Simulation summary

| Compound | Symmetry | Theory | Remark | Magnetic moment [μB/atom] |
|---|---|---|---|---|
| CaFeP | P4/nmm | r2SCAN | the magnetic order is undecided | 0.99 |
| SiO$_{2}$ | Ibam | r2SCAN | - | 0.00 |
| Ca$_{3}$Bi$_{2}$O | Pbam | r2SCAN+rVV10 | - | 0.00 |
| In$_{2}$VO$_{5}$ | Pna2$_{1}$ | r2SCAN+U | the magnetic order is undecided | 0.12 |
| Cd$_{2}$SnSiAs$_{4}$ | I-4 | r2SCAN+rVV10 | - | 0.00 |
| Er$_{3}$S$_{4}$ | Cmmm | r2SCAN | 4f moments left out | 0.00 |
| Fe$_{3}$In$_{3}$Si$_{2}$ | P-1 | r2SCAN | - | 0.00 |
| Ni$_{13}$ZnGe$_{8}$ | P3$_{1}$21 | r2SCAN | - | 0.00 |